Computed values

When the (0001) surface plane of trigonal Tl$_{2}$WO$_{4}$ (No. 164) is calculated with DFT (r2SCAN), the surface energy is 0.1 J/m2.

We ran DFT (r2SCAN) on the (10$\bar{1}$7) surface plane of rhombohedral Hf$_{5}$CN$_{4}$ (No. 166) and found that its surface energy is 1.9 J/m2.

We ran r2SCAN+rVV10 on the (021) surface plane of realgar (As$_{4}$S$_{4}$) (No. 14) and found that its surface energy is 0.2 J/m2.

When the (010) surface plane of triclinic Cd$_{15}$Be$_{8}$PdO$_{24}$ (No. 1) is calculated with DFT (r2SCAN) (remark: may be polar), the surface energy is 1.0 J/m2.